First-principles data

Compound; Case; Method; Intrinsic atomic orbital (IAO) charge of the V atom [e]; Intrinsic atomic orbital charge on the acetylacetonate ligand [e]; IAO-derived charge on the oxo (=O) ligand [e]; Average IAO charge per water ligand [e]; IAO charge on the most positive H [e]; Atomic spin population of vanadium
aqueous [VO(C5H7O2)(H2O)3]⁺; "distorted octahedral, doublet, ligand bound by 2 carbonyl O; ligand, in any protonation state: acetylacetonate"; ωB97M-V/SMD//B3LYP-D4 with no outer waters; 1.42; -0.36; -0.52; 0.16; 0.446; 1.13